DFT results

[RPBE ΔSCF on r²SCAN+rVV10 geometries] bare Ir(111) slab, surface Ir atom (bonded to 9 Ir, and to F of the adsorbate; level with the adsorbate-free surface's top heavy atom; one of 2 alike) beside reacted NF3 (split into FN (on Ir) and 2 × F (on Ir)), adsorbate coverage of 0.98 per nm² (remark: its lab check passed, but had no case like this; other products may be lower): iridium 4f7/2 electron binding energy below the Fermi level after calibration against a single experimental peak = 60.94 eV, Ir 4f7/2 relative binding energy (substrate line set to zero) = 0.14 eV